{"formula": "tetragonal CaMgH", "sg": "P4/nmm, tetragonal", "xc": "r²SCAN", "magnetic moment per atom [Bohr magnetons per atom]": 0.00}
{"formula": "tetragonal Sc2InH2", "sg": "I4/mmm, tetragonal", "xc": "r²SCAN", "volume [A^3/atom]": 14.1}
{"formula": "monoclinic NaSi2P5", "sg": "C2/m, monoclinic", "xc": "r2SCAN+rVV10", "theoretical density [g/cc]": 2.25, "energy relative to competing phases [meV/atom]": 37, "crystal binding energy relative to isolated atoms [eV atom⁻¹]": 3.81}
{"formula": "BiTh3O2N2", "sg": "P-4m2", "xc": "r²SCAN", "magnetic moment per atom [Bohr magnetons per atom]": 0.00}
{"formula": "hexagonal SrCdO2", "sg": "P63mc, hexagonal", "xc": "r²SCAN", "theoretical density [g/cc]": 5.68, "energy relative to competing phases [meV/atom]": 79, "crystal binding energy relative to isolated atoms [eV atom⁻¹]": 4.18}
{"formula": "NbS3-I", "xc": "r2SCAN+rVV10, averaged at 300 K", "average hole effective mass [m₀]": 2.08}
{"formula": "AlGe4Si5", "sg": "I-4", "case": "no spin", "xc": "r²SCAN", "formation enthalpy [eV atom⁻¹]": 0.07}
{"formula": "Ga4Al6Sn", "sg": "Immm", "xc": "r²SCAN", "theoretical density [g/cc]": 4.73, "crystal binding energy relative to isolated atoms [eV atom⁻¹]": 3.21, "D(E_F) [per eV per atom]": 0.372}
{"formula": "monoclinic La2C2Cl", "sg": "C2/c, monoclinic", "xc": "r²SCAN", "RMS Fermi velocity v_F,rms [10⁵ m/s]": 5.14, "middle plasma frequency divided by the lowest": 4.6}
{"formula": "triclinic Ge2SiH", "sg": "P1, triclinic", "xc": "r2SCAN+rVV10", "magnetic moment per atom [Bohr magnetons per atom]": 0.00}
{"formula": "tetragonal LiSb", "sg": "P4/mmm, tetragonal", "xc": "r²SCAN", "formation enthalpy [eV atom⁻¹]": -0.45}
{"formula": "rhombohedral Mn2Co3Ge", "sg": "R-3m, rhombohedral", "xc": "r²SCAN", "formation enthalpy [eV atom⁻¹]": -0.15}
{"formula": "rhombohedral LiLuTe2", "sg": "R-3m, rhombohedral", "xc": "r2SCAN+rVV10", "volume [A^3/atom]": 27.4}
{"formula": "K2CN2", "sg": "C2/m", "xc": "r2SCAN+rVV10", "remark": "or more", "highest hole effective mass in any crystal direction [m₀]": 50}
{"formula": "orthorhombic ScZrPdN", "sg": "Cmcm, orthorhombic", "xc": "r²SCAN", "theoretical density [g/cc]": 7.00, "energy relative to competing phases [meV/atom]": 145, "crystal binding energy relative to isolated atoms [eV atom⁻¹]": 5.96, "D(E_F) [per eV per atom]": 0.53}
{"formula": "CaBr2Cl4", "sg": "P2/m", "xc": "r²SCAN", "remark": "without LO-TO splitting", "ω_max(Γ) [cm-1]": 289}